Compound & Space group & Method & Result \\
\hline
InBi$_{2}$Se$_{4}$ & R$\bar{3}$m, #166 & optB88-vdW & single-crystal elastic constant C33 43.59 GPa; single-crystal elastic constant C44 21.00 GPa; ν$_{VRH}$ 0.317 \\
LiCr2IO6 & R3 & PET-OMat-S (machine-learned potential) & compression modulus 110 GPa \\